| Formula | Space group | System | Method | Remark | Result |
|---|---|---|---|---|---|
| GaN | - | complex of substitutional Cd on the Ga site and substitutional Cd on the Ga site (CdGa–CdGa), total magnetic moment 2 μB for q = 0 and 1 μB for q = -1 | HSE06 | - | offset ΔQ of the potential energy curve minima for charge states 0 and -1 1.11 amu^½ Å; peak atomic displacement for the 0/-1 charge-state pair 0.05 Å |
| zincblende SiC | - | substitutional Fe on the Si site (FeSi), total magnetic moment 2 μB for q = +2 and 1 μB for q = +1 | HISS | the spin is unsure | offset ΔQ of the potential energy curve minima for charge states +2 and +1 0.45 amu^½ Å; peak atomic displacement for the +2/+1 charge-state pair 0.03 Å |
| m-HfO2 | - | complex of substitutional Sc on the Hf site and an O monovacancy (ScHf–VO), O site surrounded by 3 Hf atoms averaging 2.08 Å away, m_tot(q = 0) = 1 μB, m_tot(q = -1) = 0 μB, q = -1 not in its ground-state configuration | HISS | - | offset ΔQ of the potential energy curve minima for charge states 0 and -1 2.74 amu^½ Å; peak atomic displacement for the 0/-1 charge-state pair 0.16 Å |
| Si | - | complex of a Se substitutional and a Sn substitutional (SeSi–SnSi), total magnetic moment 1 μB for q = +1 and 0 μB for q = 0 | HSE06 | - | offset ΔQ of the potential energy curve minima for charge states +1 and 0 0.41 amu^½ Å; peak atomic displacement for the +1/0 charge-state pair 0.03 Å |
| antiferrodistortive TiSrO3 | - | substitutional Os on the Ti site (OsTi), total magnetic moment 3 μB for q = +1 and 2 μB for q = 0 | r2SCAN | depends on the cell's size; may include a distortion of the host itself | offset ΔQ of the potential energy curve minima for charge states +1 and 0 1.84 amu^½ Å; peak atomic displacement for the +1/0 charge-state pair 0.08 Å |
| Ge | - | complex of an Al substitutional and a N substitutional (AlGe–NGe), total magnetic moment 0 μB for q = 0 and 1 μB for q = -1 | r2SCAN | one charge is never the lowest (negative U) | offset ΔQ of the potential energy curve minima for charge states 0 and -1 4.90 amu^½ Å; peak atomic displacement for the 0/-1 charge-state pair 0.50 Å |
| α-Al2O3 | - | complex of substitutional Si on the Al site and the H interstitial (Si(Al)–H(i)), total magnetic moment 0 μB for q = +2 and 1 μB for q = +1 | HISS | it has rearranged away from the named sites; one charge is never the lowest (negative U); the pair isn't bound at some charges | offset ΔQ of the potential energy curve minima for charge states +2 and +1 2.18 amu^½ Å; peak atomic displacement for the +2/+1 charge-state pair 1.02 Å |
| beta-Si3N4 | P63/m | Mg on Si's site next to Si on N's site, on the N site with 3 Si neighbours at a mean 1.73 Å, net spin 1 μB at charge 0 and 0 μB at charge -1, in a metastable form at charge 0 | HSE06 | it has rearranged away from the named sites | offset ΔQ of the potential energy curve minima for charge states 0 and -1 2.92 amu^½ Å; peak atomic displacement for the 0/-1 charge-state pair 0.46 Å |